Within DFT (r2SCAN), WRe3Be8 in P3m1 is found to have an interband ε2 (3 eV) of 20 and an interband ε2 (5 eV) of 13.
hexagonal Sn₃Co₂Ti₃ in P6̄2m was studied in DFT (r2SCAN), where its interband ε2 (0.5 eV) equals 56, its interband ε2 (0.75 eV) equals 49, its interband ε2 (1 eV) equals 40, its interband ε2 (1.25 eV) equals 29, its interband ε2 (1.5 eV) equals 25 and its interband ε2 (2 eV) equals 23.
Within DFT (r2SCAN), orthorhombic VTiSi in Pnma is found to have an interband ε2 (3 eV) of 17 and an interband ε2 (5 eV) of 7.7.
Within DFT (r2SCAN), tetragonal CuNiV₂ in P4/mmm is found to have an interband ε2 (0.5 eV) of 87, an interband ε2 (0.75 eV) of 56, an interband ε2 (1 eV) of 39, an interband ε2 (1.25 eV) of 35, an interband ε2 (1.5 eV) of 29 and an interband ε2 (2 eV) of 22.
orthorhombic Al₂GaPdLa in Imm2 was studied in DFT (r2SCAN), where its interband ε2 (3 eV) equals 13 and its interband ε2 (5 eV) equals 8.6.
tetragonal Pd₃NiLa₂Sb₄ in P4̄m2 was studied in DFT (r2SCAN), where its interband ε2 (0.5 eV) equals 68, its interband ε2 (0.75 eV) equals 43, its interband ε2 (1 eV) equals 24, its interband ε2 (1.25 eV) equals 17, its interband ε2 (1.5 eV) equals 15 and its interband ε2 (2 eV) equals 16.
tetragonal Al₃Pt₄Sr₂Si in P4̄m2 was studied in DFT (r2SCAN), where its interband ε2 (3 eV) equals 6.6 and its interband ε2 (5 eV) equals 4.6.
Within DFT (r2SCAN), trigonal Sn₂AuPt in P3̄m1 is found to have an interband ε2 (0.5 eV) of 57, an interband ε2 (0.75 eV) of 38, an interband ε2 (1 eV) of 31, an interband ε2 (1.25 eV) of 30, an interband ε2 (1.5 eV) of 28 and an interband ε2 (2 eV) of 24.
hexagonal Mo₅Ge₃C in P6₃/mcm was studied in DFT (r2SCAN), where its interband ε2 (0.5 eV) equals 104, its interband ε2 (0.75 eV) equals 59, its interband ε2 (1 eV) equals 40, its interband ε2 (1.25 eV) equals 36, its interband ε2 (1.5 eV) equals 30 and its interband ε2 (2 eV) equals 20.
InGa2 in P63/mmc was studied in DFT (r2SCAN), where its interband ε2 (0.5 eV) equals 232, its interband ε2 (0.75 eV) equals 132, its interband ε2 (1 eV) equals 78, its interband ε2 (1.25 eV) equals 66, its interband ε2 (1.5 eV) equals 42 and its interband ε2 (2 eV) equals 16.
Within DFT (r2SCAN), BaAu2Al3 in Cmcm is found to have an interband ε2 (0.5 eV) of 38, an interband ε2 (0.75 eV) of 22, an interband ε2 (1 eV) of 27, an interband ε2 (1.25 eV) of 33, an interband ε2 (1.5 eV) of 34 and an interband ε2 (2 eV) of 28.
Within DFT (r2SCAN), orthorhombic Ir₃Rh₂Ba₂B₄ in Fmmm is found to have an interband ε2 (3 eV) of 11 and an interband ε2 (5 eV) of 8.8.
cubic RhRuCrSi in F4̄3m was studied in DFT (r2SCAN), where its interband ε2 (3 eV) equals 20 and its interband ε2 (5 eV) equals 13.
monoclinic AlZn₂Ag₂ in C2/c was studied in DFT (r2SCAN), where its interband ε2 (0.5 eV) equals 22, its interband ε2 (0.75 eV) equals 14, its interband ε2 (1 eV) equals 10, its interband ε2 (1.25 eV) equals 10, its interband ε2 (1.5 eV) equals 16 and its interband ε2 (2 eV) equals 28.
monoclinic AlBa₂S₄ in P2₁/m was studied in r2SCAN+rVV10, where its interband ε2 (3 eV) equals 0.09 and its interband ε2 (5 eV) equals 3.6.
Sr2Ga5Sn in Cmcm was studied in DFT (r2SCAN), where its interband ε2 (3 eV) equals 16 and its interband ε2 (5 eV) equals 5.4.